Calculated properties

| Formula | Case | Theory | Remark | Electron-impact ionization rate constant (Maxwellian EEDF, Te = 2 eV) [m³/s] | Electron-impact ionization rate constant (Maxwellian EEDF, Te = 3 eV) [m³/s] | Electron-impact ionization rate constant (Maxwellian EEDF, Te = 5 eV) [m³/s] | Electron-impact ionization rate constant (Maxwellian EEDF, Te = 10 eV) [m³/s] |
|---|---|---|---|---|---|---|---|
| gaseous GaCl(NMe3) | name: chloro(trimethylamine)gallium | binary-encounter-Bethe (BEB) theory on Hartree-Fock orbitals with an ωB97M-V threshold | not checked against measurements | 6.1e-16 | 4.2e-15 | 2.4e-14 | 1.2e-13 |
| gaseous YCl3(OH2) | name: aquatrichloroyttrium | binary-encounter-Bethe (BEB) theory on Hartree-Fock orbitals with an ωB97M-V threshold | not checked against measurements; Hartree-Fock's electronic state may differ from DFT's | 2.8e-16 | 2.8e-15 | 2e-14 | 1.1e-13 |
| gaseous C3F8 | name: octafluoropropane | binary-encounter-Bethe (BEB) theory on Hartree-Fock orbitals with an ωB97M-V threshold | not checked against measurements; its ionization threshold is unsure | 1.1e-17 | 2e-16 | 3e-15 | 3.2e-14 |
| gaseous RuCl(CO)3 | name: tricarbonylchlororuthenium | binary-encounter-Bethe (BEB) theory on Hartree-Fock orbitals with an ωB97M-V threshold | not checked against measurements; Hartree-Fock's electronic state may differ from DFT's | 3.6e-16 | 2.8e-15 | 1.8e-14 | 9.6e-14 |
| gaseous CF3CH2CF3 | name: 1,1,1,3,3,3-hexafluoropropane | binary-encounter-Bethe (BEB) theory on Hartree-Fock orbitals with an ωB97M-V threshold | not checked against measurements; its ionization threshold is unsure | 1.2e-17 | 2.4e-16 | 3.4e-15 | 3.3e-14 |
| gaseous SnH2(OH2) | name: aquadihydridotin | binary-encounter-Bethe (BEB) theory on Hartree-Fock orbitals with an ωB97M-V threshold | not checked against measurements | 7.6e-16 | 4.2e-15 | 1.9e-14 | 7.5e-14 |
| gaseous AlH3(PMe3) | name: trihydrido(trimethylphosphine)aluminium | binary-encounter-Bethe (BEB) theory on Hartree-Fock orbitals with an ωB97M-V threshold | not checked against measurements | 6.8e-16 | 4.8e-15 | 2.8e-14 | 1.3e-13 |
| gaseous Nb(NMe2)5 | name: pentakis(dimethylamido)niobium | binary-encounter-Bethe (BEB) theory on Hartree-Fock orbitals with an ωB97M-V threshold | not checked against measurements; Hartree-Fock's electronic state may differ from DFT's | 2.1e-15 | 1.2e-14 | 6.3e-14 | 3.1e-13 |